First-principles data

Formula & Case & Theory & Remark & Result \\
\hline
amorphous Al2O3 with 7.2 OH per nm² & reaction OH* + nPrCOOH → C4H7O2* + H2O (nPrCOOH = butanoic acid), 1.11 nm² cell, gas at 10 Pa & transition-state theory on HSE06-D3(BJ)//r2SCAN+rVV10 & r2SCAN+rVV10 missed its lab check on sticking probabilities; one patch of a glass that a learned potential made; other bonds change too; the slab has a lower form; with estimated vibrations & log10 of the net rate per site in s⁻¹, ignoring competing reactions (150 °C) 4.4; log10 of the net rate per site in s⁻¹, ignoring competing reactions (250 °C) 4.4; log10 of the net rate per site in s⁻¹, ignoring competing reactions (350 °C) 4.3; log10 of the net rate per site in s⁻¹, ignoring competing reactions (450 °C) 4.2 \\
amorphous SiO2 with 4.1 OH per nm² & reaction [C2H5O]* + MoCl5 → Cl* + [C2H5O]MoCl4 at a full inhibitor layer of ethanol (bound by EtOH + OH* → C2H5O* + H2O; 3.4 per nm²), less one molecule per cell,, 1.45 nm² cell, gas at 10 Pa & transition-state theory on r2SCAN+rVV10 & not checked against measurements; one patch of a glass that a learned potential made; the slab has a lower form; with estimated vibrations & log10 of the net rate per site in s⁻¹, ignoring competing reactions (250 °C) -4.2; log10 of the net rate per site in s⁻¹, ignoring competing reactions (400 °C) -3.4; log10 of the net rate per site in s⁻¹, ignoring competing reactions (550 °C) -2.9 \\
2×1-reconstructed Si(100) with both atoms of each dimer terminated by one H apiece & reaction Si-H* + Mo(MeCp)(CO)2(NO) → Si-Mo(CO)2(NO)* + MeCpH (Mo(MeCp)(CO)2(NO) = dicarbonyl(methylcyclopentadienyl)(nitrosyl)molybdenum), 1.18 nm² cell, gas at 10 Pa & transition-state theory on ωB97M-V//r2SCAN+rVV10 & r2SCAN+rVV10 missed its lab check on sticking probabilities; with estimated vibrations & log10 of the net rate per site in s⁻¹, ignoring competing reactions (150 °C) -23.2; log10 of the net rate per site in s⁻¹, ignoring competing reactions (250 °C) -19.0; log10 of the net rate per site in s⁻¹, ignoring competing reactions (350 °C) -16.1; log10 of the net rate per site in s⁻¹, ignoring competing reactions (450 °C) -14.0 \\
amorphous Ta2O5 with 4.7 OH per 100 Å² of surface & reaction O-H* + HfCl4 → O-HfCl3* + HCl at a full inhibitor layer of acetylacetone (enol) (bound by Hacac + OH* → C5H7O2* + H2O; 3.1 per nm²), 1.27 nm² cell, gas at 10 Pa & transition-state theory on r2SCAN+rVV10 & not checked against measurements; one patch of a glass that a learned potential made; the slab has a lower form; with estimated vibrations & log10 of the net rate per site in s⁻¹, ignoring competing reactions (150 °C) 3.9; log10 of the net rate per site in s⁻¹, ignoring competing reactions (250 °C) 4.1; log10 of the net rate per site in s⁻¹, ignoring competing reactions (350 °C) 4.1 \\
bare W(110) slab & reaction [C2H3O2]* + Hf(OtBu)4 → OtBu* + [C2H3O2]Hf(OtBu)3* (Hf(OtBu)4 = tetrakis(tert-butoxo)hafnium) at a full inhibitor layer of acetic acid (bound by AcOH → C2H3O2* + ½ H2; 7.4 per nm²), less one molecule per cell,, 1.48 nm² cell, gas at 10 Pa & transition-state theory on rev-vdW-DF2//r2SCAN+rVV10 & not checked against measurements; from a constrained structure, not a true saddle; the final products' energy is unknown; with estimated vibrations & log10 of the net rate per site in s⁻¹, ignoring competing reactions (150 °C) -82.3; log10 of the net rate per site in s⁻¹, ignoring competing reactions (250 °C) -68.0; log10 of the net rate per site in s⁻¹, ignoring competing reactions (350 °C) -58.2 \\
bare Cu(111) & reaction Hf(NEtMe)4 → Hf(NEtMe)3* + NEtMe* (Hf(NEtMe)4 = tetrakis(ethylmethylamido)hafnium) at a full inhibitor layer of butanethiol (bound by BuSH → C4H9S* + ½ H2; 6.1 per nm²), less one molecule per cell,, 1.48 nm² cell, gas at 10 Pa & transition-state theory on optB88-vdW//r2SCAN+rVV10 & not checked against measurements; a surface atom is drawn up, over an unknown barrier; from a constrained structure, not a true saddle; the final products' energy is unknown; with estimated vibrations & log10 of the net rate per site in s⁻¹, ignoring competing reactions (150 °C) -35.7; log10 of the net rate per site in s⁻¹, ignoring competing reactions (250 °C) -30.0; log10 of the net rate per site in s⁻¹, ignoring competing reactions (350 °C) -26.1 \\
amorphous Si3N4 with 4.3 NH2 and 4.3 NH per nm² & reaction Mo(CO)6 → Mo(CO)5* + CO at a full inhibitor layer of butyltrihydroxysilane (bound by Si(nBu)(OH)3 + NH2* → SiC4H11O3* + NH3; 3.4 per nm²), less one molecule per cell,, 1.16 nm² cell, gas at 10 Pa & transition-state theory on optB88-vdW//r2SCAN+rVV10 & not checked against measurements; from a constrained structure, not a true saddle; its edge-sharing tetrahedra may be unusually reactive; one patch of a glass that a learned potential made; the reference layer relaxed to a lower form; the slab has a lower form; with estimated vibrations & log10 of the net rate per site in s⁻¹, ignoring competing reactions (150 °C) -7.6; log10 of the net rate per site in s⁻¹, ignoring competing reactions (250 °C) -6.1; log10 of the net rate per site in s⁻¹, ignoring competing reactions (350 °C) -5.2 \\
bare Ru(0001) slab & reaction HfCl4 → HfCl3* + Cl* at a full inhibitor layer of benzaldehyde (bound by benzaldehyde → C7H5O* + ½ H2; 2.5 per nm²), 1.57 nm² cell, gas at 10 Pa & transition-state theory on r2SCAN+rVV10 & not checked against measurements; the inhibitors move aside, over an unknown barrier; the product can fall back, so it assumes a further step that takes 1 s; with estimated vibrations & log10 of the net rate per site in s⁻¹, ignoring competing reactions (150 °C) -5.9; log10 of the net rate per site in s⁻¹, ignoring competing reactions (250 °C) -6.1; log10 of the net rate per site in s⁻¹, ignoring competing reactions (350 °C) -7.2 \\
TiN (100), bare & reaction SiMe2Cl2 → SiMe2Cl* + Cl* (SiMe2Cl2 = dichlorodimethylsilane), 1.16 nm² cell, gas at 10 Pa & transition-state theory on rev-vdW-DF2//r2SCAN+rVV10 & this method missed its lab check on sticking probabilities; a lower path may exist; the product can fall back, so it assumes a further step that takes 1 s & log10 of the net rate per site in s⁻¹, ignoring competing reactions (150 °C) 1.7; log10 of the net rate per site in s⁻¹, ignoring competing reactions (250 °C) -0.5; log10 of the net rate per site in s⁻¹, ignoring competing reactions (350 °C) -2.6; log10 of the net rate per site in s⁻¹, ignoring competing reactions (450 °C) -4.0 \\
amorphous HfO2 with 6.7 OH per 100 Å² of surface & reaction HfCp(OMe)3 → Hf(C5H5)(OMe)2* + OMe* (HfCp(OMe)3 = (cyclopentadienyl)trimethoxohafnium), 1.19 nm² cell, gas at 10 Pa & transition-state theory on ωB97M-V//r2SCAN+rVV10 & r2SCAN+rVV10 missed its lab check on sticking probabilities; a lower path may exist; one patch of a glass that a learned potential made; the product can fall back, so it assumes a further step that takes 1 s; with estimated vibrations & log10 of the net rate per site in s⁻¹, ignoring competing reactions (150 °C) -4.9; log10 of the net rate per site in s⁻¹, ignoring competing reactions (250 °C) -3.8; log10 of the net rate per site in s⁻¹, ignoring competing reactions (350 °C) -3.1; log10 of the net rate per site in s⁻¹, ignoring competing reactions (450 °C) -3.2 \\
bare Mo(110) slab & reaction MoO2Cl2 → MoOCl2* + O* at a full inhibitor layer of hexanethiol (bound by HexSH → C6H13* + S* + ½ H2; 2.6 per nm²), 1.54 nm² cell, gas at 10 Pa & transition-state theory on r2SCAN+rVV10 & not checked against measurements; from a constrained structure, not a true saddle; other bonds change too; the inhibitors move aside, over an unknown barrier; the product can fall back, so it assumes a further step that takes 1 s; with estimated vibrations & log10 of the net rate per site in s⁻¹, ignoring competing reactions (250 °C) 1.4; log10 of the net rate per site in s⁻¹, ignoring competing reactions (400 °C) 1.1; log10 of the net rate per site in s⁻¹, ignoring competing reactions (550 °C) 0.8 \\
Cu2O(100) with 5.6×10¹⁴ cm⁻² bridging OH (copper native oxide model) & reaction [C6H6N]* + Hf(NMe2)4 → NMe2* + [C6H6N]Hf(NMe2)3 (Hf(NMe2)4 = tetrakis(dimethylamido)hafnium) at a full inhibitor layer of aniline (bound by aniline + OH* → C6H6N* + H2O; 4.2 per nm²), 1.43 nm² cell, gas at 10 Pa & transition-state theory on r2SCAN+rVV10 & not checked against measurements; a surface atom is drawn up, over an unknown barrier; an inhibitor lifts off the surface, over an unknown barrier; from a constrained structure, not a true saddle; the final products' energy is unknown; with estimated vibrations & log10 of the net rate per site in s⁻¹, ignoring competing reactions (150 °C) -43.2; log10 of the net rate per site in s⁻¹, ignoring competing reactions (250 °C) -36.0; log10 of the net rate per site in s⁻¹, ignoring competing reactions (350 °C) -31.0 \\
a-Si2N2O with NH2, OH and NH surface densities of 1.7, 3.4 and 3.4 nm⁻² & reaction aniline → NHPh* + H* (by N-H scission, opening one of the surface's Si-N bonds), 1.18 nm² cell, gas at 10 Pa & transition-state theory on ωB97M-V//r2SCAN+rVV10 & r2SCAN+rVV10 missed its lab check on sticking probabilities; its edge-sharing tetrahedra may be unusually reactive; one patch of a glass that a learned potential made; the product can fall back, so it assumes a further step that takes 1 s; the slab has a lower form; with estimated vibrations & log10 of the net rate per site in s⁻¹, ignoring competing reactions (150 °C) -12.7; log10 of the net rate per site in s⁻¹, ignoring competing reactions (250 °C) -10.5; log10 of the net rate per site in s⁻¹, ignoring competing reactions (350 °C) -9.0; log10 of the net rate per site in s⁻¹, ignoring competing reactions (450 °C) -8.3 \\
bare C54-TiSi2(001) & reaction Ru(dmbd)(CO)3 → C9H9O3Ru* + H* (by C-H scission; Ru(dmbd)(CO)3 = tricarbonyl(2,3-dimethylbutadiene)ruthenium), 1.57 nm² cell, gas at 10 Pa & transition-state theory on rev-vdW-DF2//r2SCAN+rVV10 & this method missed its lab check on sticking probabilities; assumes that the H is carried off; other bonds change too; the slab has a lower form & log10 of the net rate per site in s⁻¹, ignoring competing reactions (150 °C) 0.0; log10 of the net rate per site in s⁻¹, ignoring competing reactions (250 °C) 2.2; log10 of the net rate per site in s⁻¹, ignoring competing reactions (350 °C) 3.6; log10 of the net rate per site in s⁻¹, ignoring competing reactions (450 °C) 4.0 \\